Simulation summary

Within r²SCAN+rVV10, tricarbonyl(trimethylenemethane)ruthenium adsorbed on a full inhibitor layer of aniline (bound by aniline → aniline*; 3.3 per nm²), less one molecule per cell, on amorphous HfO$_2$ with 6.7 × 10¹⁴ F atoms/cm² (surface cell area 1.19 nm²) (remark: not checked against measurements; one patch of a glass that a learned potential made; the slab has a lower form) is found to have an adsorption energy for molecular (undissociated) adsorption, negative if favourable of -0.74 eV. Within rev-vdW-DF2//r²SCAN+rVV10, H2 adsorbed on a full inhibitor layer of acetic acid (bound by AcOH → C2H3O2* + ½ H2; 6.8 per nm²) on clean Co(0001) surface (surface cell area 1.47 nm²) (remark: r2SCAN+rVV10 missed its lab check on layers' densities and losses; includes a rearrangement of the surface) is found to have an adsorption energy for molecular (undissociated) adsorption, negative if favourable of 0.08 eV. Within ωB97M-V//r²SCAN+rVV10, tetraisopropoxohafnium adsorbed on Si(100) (2×1) reconstructed surface with every dimer atom capped by one H (surface cell area 2.36 nm²) (remark: not checked against measurements) is found to have an adsorption energy for molecular (undissociated) adsorption, negative if favourable of -0.92 eV. Dicarbonyl(cyclopentadienyl)(ethyl)ruthenium adsorbed on a full inhibitor layer of bis(dimethylamino)dimethylsilane (bound by SiMe2(NMe2)2 + H* → SiC4H12N* + C2H7N; 2.1 per nm²) on a-SiO$_2$ slab with 4.1 surface OH per nm² (surface cell area 1.45 nm²) was studied in ωB97M-V//r²SCAN+rVV10 (remark: not checked against measurements; one patch of a glass that a learned potential made; the slab has a lower form), where its adsorption energy for molecular (undissociated) adsorption, negative if favourable equals -0.83 eV. (cyclopentadienyl)tris(dimethylamido)hafnium adsorbed on TiN(111), with a full layer of NH in the places of the next N (0.93 nm² cell) was studied in r²SCAN+rVV10 (remark: not checked against measurements), where its adsorption energy for molecular (undissociated) adsorption, negative if favourable equals -0.94 eV. (cyclopentadienyl)trimethoxohafnium adsorbed on a full inhibitor layer of aniline (bound by aniline → C6H6N* + ½ H2; 2.7 per nm²) on clean W(110) surface (surface cell area 1.48 nm²) was studied in optB88-vdW//r²SCAN+rVV10 (remark: not checked against measurements), where its adsorption energy for molecular (undissociated) adsorption, negative if favourable equals -1.04 eV. Tetrakis(dimethylamido)zirconium adsorbed on a full inhibitor layer of aniline (bound by aniline + OH* → C6H6N* + H2O; 2.3 per nm²), less one molecule per cell, on hydroxylated m-ZrO$_2$($\bar{1}$11) with 4.5 bridging OH/nm² (surface cell area 1.33 nm²) was studied in optB88-vdW//r²SCAN+rVV10 (remark: not checked against measurements), where its adsorption energy for molecular (undissociated) adsorption, negative if favourable equals -2.07 eV. Within r²SCAN+rVV10, triisobutylaluminium adsorbed on a full inhibitor layer of butanethiol (bound by BuSH → C4H9S* + ½ H2; 5.7 per nm²), less one molecule per cell, on clean Ru(0001) surface (surface cell area 1.57 nm²) (remark: not checked against measurements) is found to have an adsorption energy for molecular (undissociated) adsorption, negative if favourable of -0.79 eV. Within r²SCAN+rVV10, bis(ethylcyclopentadienyl)ruthenium adsorbed on a full inhibitor layer of 3-hexyne (bound by hexyne + H* → C6H11*; 2.7 per nm²) on amorphous WO$_3$ slab with a surface OH density of 4.1 per nm², modeling the native oxide on tungsten (surface cell area 1.46 nm²) (remark: not checked against measurements; one patch of a glass that a learned potential made) is found to have an adsorption energy for molecular (undissociated) adsorption, negative if favourable of -0.82 eV. Within rev-vdW-DF2//r²SCAN+rVV10, (2,4-dimethylpentadienyl)(ethylcyclopentadienyl)ruthenium adsorbed on clean C54-TiSi$_2$(001) (surface cell area 1.57 nm²) (remark: not checked against measurements; its electronic state is in doubt; the adsorbed molecule has a nearly broken bond; the slab has a lower form) is found to have an adsorption energy for molecular (undissociated) adsorption, negative if favourable of -2.65 eV. HfCl4 adsorbed on a full inhibitor layer of p-toluidine (bound by toluidine → C7H8N* + ½ H2; 4.0 per nm²), less one molecule per cell, on bare Cu(111) (1.48 nm² cell) was studied in optB88-vdW//r²SCAN+rVV10 (remark: not checked against measurements; it binds more strongly between the inhibitors), where its adsorption energy for molecular (undissociated) adsorption, negative if favourable equals -0.64 eV. Within rev-vdW-DF2//r²SCAN+rVV10, H2 adsorbed on wurtzite CoO(0001) with 5.7 bridging OH per nm² (a model of cobalt's native oxide), carrying the product of MoO2Cl2 → MoO2Cl* + Cl* (surface cell area 1.40 nm²) (remark: not checked against measurements; this method nearly closes the oxide's gap) is found to have an adsorption energy for molecular (undissociated) adsorption, negative if favourable of -0.06 eV. Within RPBE//r²SCAN+rVV10, H2 adsorbed on a full inhibitor layer of aniline (bound by aniline + OH* → C6H6N* + H2O; 3.8 per nm²) on disordered RuO2 layer on Ru(0001), with 3.8 OH per nm² (a model of ruthenium's native oxide) (1.57 nm² cell) (remark: r2SCAN+rVV10 missed its lab check on layers' densities and losses; its electronic state is in doubt; one patch of a glass that a learned potential made) is found to have an adsorption energy for molecular (undissociated) adsorption, negative if favourable of 0.15 eV. Dicarbonyl(cyclopentadienyl)cobalt adsorbed on clean Mo(110) surface (surface cell area 1.12 nm²) was studied in RPBE//r²SCAN+rVV10 (remark: not checked against measurements; a structure isn't fully relaxed; the adsorbed molecule has a nearly broken bond), where its adsorption energy for molecular (undissociated) adsorption, negative if favourable equals -1.86 eV. Within rev-vdW-DF2//r²SCAN+rVV10, Mo(CO)6 adsorbed on clean NiSi(010) (Pnma setting, b the shortest axis) (surface cell area 1.13 nm²) (remark: not checked against measurements; the slab has a lower form) is found to have an adsorption energy for molecular (undissociated) adsorption, negative if favourable of -1.08 eV. Tricarbonyl(trimethylenemethane)ruthenium adsorbed on a full inhibitor layer of butanethiol (bound by BuSH + OH* → C4H9S* + H2O; 4.1 per nm²) on model native oxide of Mo: a-MoO$_3$, 4.1 OH nm⁻² (surface cell area 1.46 nm²) was studied in rev-vdW-DF2//r²SCAN+rVV10 (remark: not checked against measurements; one patch of a glass that a learned potential made), where its adsorption energy for molecular (undissociated) adsorption, negative if favourable equals -0.65 eV. MoCl5 adsorbed on a full inhibitor layer of trimethoxy(propyl)silane (bound by Si(nPr)(OMe)3 + H* → SiC5H13O2* + CH4O; 1.6 per nm²) on amorphous Ta2O5 with 4.7 OH per nm² (1.27 nm² cell) was studied in optB88-vdW//r²SCAN+rVV10 (remark: not checked against measurements; one patch of a glass that a learned potential made; the slab has a lower form), where its adsorption energy for molecular (undissociated) adsorption, negative if favourable equals -1.29 eV. Within r²SCAN+rVV10, MoOCl4 adsorbed on hydroxylated rutile SnO$_2$(110) with terminal and bridging OH at 4.7 and 4.7 per nm² respectively (surface cell area 1.29 nm²) (remark: not checked against measurements; a lower, reacted state exists; includes a surface proton's move; sensitive to the slab's thickness) is found to have an adsorption energy for molecular (undissociated) adsorption, negative if favourable of -1.26 eV. Within HSE06-D3(BJ)//r²SCAN+rVV10, bis(acetylacetonato)dioxomolybdenum adsorbed on a full inhibitor layer of (dimethylamino)trimethylsilane (bound by SiMe3(NMe2) + H* → SiC3H9* + C2H7N; 2.7 per nm²) on a-Al$_2$O$_3$ slab with 7.2 surface OH per nm² (surface cell area 1.11 nm²) (remark: not checked against measurements; one patch of a glass that a learned potential made; the slab has a lower form) is found to have an adsorption energy for molecular (undissociated) adsorption, negative if favourable of -1.00 eV. HfCl4 adsorbed on a full inhibitor layer of (dimethylamino)trimethylsilane (bound by SiMe3(NMe2) + H* → SiC3H9* + C2H7N; 2.8 per nm²) on ZnO(0001) (wurtzite, hydroxylated, bridging OH 5.6/nm²) (surface cell area 1.44 nm²) was studied in optB88-vdW//r²SCAN+rVV10 (remark: not checked against measurements; it binds more strongly between the inhibitors; the polar slab has an unscreened field), where its adsorption energy for molecular (undissociated) adsorption, negative if favourable equals -0.45 eV. MoO2Cl2 adsorbed on a full inhibitor layer of butanethiol (bound by BuSH + OH* → C4H9S* + H2O; 5.8 per nm²), less one molecule per cell, on hydroxylated hexagonal La2O3(0001), with 10.0 OH per nm² (1.20 nm² cell) was studied in r²SCAN+rVV10 (remark: not checked against measurements; the slab has a lower form; the surface has many forms, and lower ones may exist), where its adsorption energy for molecular (undissociated) adsorption, negative if favourable equals -0.52 eV. Within rev-vdW-DF2//r²SCAN+rVV10, tris(acetylacetonato)iridium adsorbed on a-Si$_3$N$_4$ with 4.3 NH$_2$/nm² and 4.3 NH/nm² (surface cell area 2.33 nm²) (remark: not checked against measurements; one patch of a glass that a learned potential made; the slab has a lower form) is found to have an adsorption energy for molecular (undissociated) adsorption, negative if favourable of -0.89 eV. Within RPBE//r²SCAN+rVV10, H2O adsorbed on a full inhibitor layer of butanethiol (bound by BuSH → C4H9S* + ½ H2; 5.4 per nm²) on clean Pt(111) surface (surface cell area 1.67 nm²) (remark: r2SCAN+rVV10 missed its lab check on layers' densities and losses; the reference surface relaxed to a lower form) is found to have an adsorption energy for molecular (undissociated) adsorption, negative if favourable of 0.61 eV. Within optB88-vdW//r²SCAN+rVV10, H2 adsorbed on AlN(0001), with NH2 on three in four of the top Al atoms and NH3 on the rest, carrying the product of RuCpEt(CO)2 → Ru(C5H5)Et(CO)* + CO (1.00 nm² cell) (remark: not checked against measurements; the polar slab has an unscreened field; the precursor's own reaction is doubtful) is found to have an adsorption energy for molecular (undissociated) adsorption, negative if favourable of -0.13 eV.